DFT (PBE) gives the (110) surface of SrCaPBr (P4/mmm) (12.3 Å film) a surface energy of 0.35 J/m².